Simulation summary

GGA-PBEsol predicts that AgInSe2O8 (C2/m) has a computed smallest direct gap of 0.738 eV.